At the r2SCAN meta-GGA level, B at the Σ3 (112)[1-10] symmetric tilt grain boundary in fcc Rh (interstitial, 5.65 solute atoms per nm²) shows a shortest B-Rh contact of 2.09 Å, a Bader charge q_B of the B impurity of 0.22 e and an expansion normal to the boundary relative to the clean boundary of 0.23 Å.